Simulation summary

- InGaZnO4 (space group R3m), -1.5% uniaxial strain along [0001]: PBEsol lattice constant a 3.335 Å, lattice constant c 25.41 Å, density 6.391 g/cm³, mean distance to the nearest neighbour 1.979 Å, shortest distance from In to its first shell of neighbours 2.187 Å, longest distance from In to its first shell of neighbours 2.195 Å [measured: InGaZnO4 (amorphous): density 5.9 g/cm³ (film, X-ray reflectivity)]
- AlBP$_{2}$ (space group R3m, No. 160), at 3 GPa: PBEsol lattice constant a 3.469 Å, lattice constant c 17.75 Å, density 2.686 g/cm³, mean distance to the nearest neighbour 2.061 Å, mean distance from the P site to its 4 nearest neighbours 2.164 Å